DFT results

GAM run on ordered Hg0.75Zn0.25Te(100) slab (I-42m, #121), d_slab = 16.0 Å (remark: doubtful: it includes the strain energy of another functional's geometry) finished: surface energy γ = 0.22 J/m^2
LDA run on ordered In0.75Al0.25Sb(100) slab (C2/m, #12), d_slab = 21.0 Å (remark: doubtful: it includes the strain energy of another functional's geometry) finished: surface energy γ = 0.55 J/m^2
PBEsol run on nickel(II) selenide(0001) slab (P6_3/m, #176), d_slab = 3.7 Å finished: surface energy γ = 0.44 J/m^2
HSE06 run on Ni3Sn2Sb (Cmcm), (100) surface, 17.7 Å film (remark: doubtful: it includes the strain energy of another functional's geometry) finished: surface energy γ = 1.36 J/m^2
HISS run on intermetallic LaZnAl(001) slab (Pnma, #62), d_slab = 11.2 Å (remark: doubtful: it includes the strain energy of another functional's geometry) finished: surface energy γ = 1.48 J/m^2
PBEsol run on ErCu2Si2 (I4/mmm), (100) surface, 3.9 Å film finished: surface energy γ = 1.64 J/m^2
PET-OMat-S (machine-learned potential) run on WSb2S(110) slab (C2/m, #12), d_slab = 15.6 Å finished: surface energy γ = 0.78 J/m^2
WC run on lithium monoarsenide(001) slab (P2_1/c, #14), d_slab = 9.4 Å finished: surface energy γ = 0.39 J/m^2
PBEsol run on sodium lead iridium hydride NaPbIrH6 (F-43m, #216), (110) surface plane, d_slab = 7.8 Å finished: surface energy γ = 0.28 J/m^2
vdW-DF-C09 run on CuZn3Ga (Cmcm), (110) surface, 8.1 Å film (remark: doubtful: it includes the strain energy of another functional's geometry) finished: surface energy γ = 1.49 J/m^2
r2SCAN run on intermetallic MnRuCoGa(110) slab (F-43m, #216), d_slab = 8.2 Å finished: surface energy γ = 2.02 J/m^2
r2SCAN run on hafnium platinum telluride Hf6PtTe2 (P-62m, #189), (10-10) surface plane, d_slab = 13.2 Å finished: surface energy γ = 1.31 J/m^2
PET-OMAD-S (machine-learned potential) run on zirconium disilicide(100) slab (Cmcm, #63), d_slab = 9.2 Å finished: surface energy γ = 1.97 J/m^2
r2SCAN+SOC run on TiW3 (Fm-3m), (110) surface, 11.1 Å film (remark: doubtful: it includes the strain energy of another functional's geometry) finished: surface energy γ = 3.06 J/m^2
PET-OMAD-S (machine-learned potential) run on intermetallic Ag3Cu(100) slab (P4/nmm, #129), d_slab = 7.1 Å finished: surface energy γ = 1.33 J/m^2
HSE06 run on intermetallic CaLaPd4Ga2(11-20) slab (P-6m2, #187), d_slab = 8.7 Å (remark: doubtful: it includes the strain energy of another functional's geometry) finished: surface energy γ = 1.07 J/m^2
SCAN run on magnesium lead tin sulfide MgPb3SnS5 (R3m, #160), (11-20) surface plane, d_slab = 4.0 Å (remark: doubtful: it includes the strain energy of another functional's geometry) finished: surface energy γ = 0.20 J/m^2
PBEsol run on ordered Ba0.5Ca0.5F(10-10) slab (R-3m, #166), d_slab = 3.8 Å finished: surface energy γ = 0.47 J/m^2
WC run on strontium scandium antimonide SrScSb (P4/nmm, #129), (100) surface plane, d_slab = 4.5 Å (remark: doubtful: it includes the strain energy of another functional's geometry) finished: surface energy γ = 0.98 J/m^2
PET-OMat-S (machine-learned potential) run on In2Ga2N3As (R3m), (11-20) surface, 5.3 Å film finished: surface energy γ = 0.83 J/m^2
HSE06 run on intermetallic Ni4Zn(110) slab (I4/m, #87), d_slab = 11.8 Å (remark: doubtful: it includes the strain energy of another functional's geometry) finished: surface energy γ = 1.69 J/m^2
vdW-DF run on vanadium(001) slab (Fd-3m, #227), d_slab = 8.0 Å (remark: doubtful: it includes the strain energy of another functional's geometry) finished: surface energy γ = 2.64 J/m^2; vs experiment: V (bcc, Im-3m): mean surface energy = 2.5 J/m²
PBEsol run on titanium ruthenium germanide Ti4Ru5Ge (P4/mmm, #123), (101) surface plane, d_slab = 6.0 Å finished: surface energy γ = 2.97 J/m^2
PBEsol run on intermetallic Nb5Ru6Pt(001) slab (Immm, #71), d_slab = 6.3 Å finished: surface energy γ = 2.83 J/m^2